Within DFT (PBEsol), orthorhombic Au2BaGeS2Se2 (P21212, #18) is found to have an orientationally averaged effective hole mass (harmonic average) of 0.394 m_0.

Within DFT (PBEsol), α-cristobalite-like carbon dioxide is found to have an orientationally averaged effective hole mass (harmonic average) of 1.403 m_0.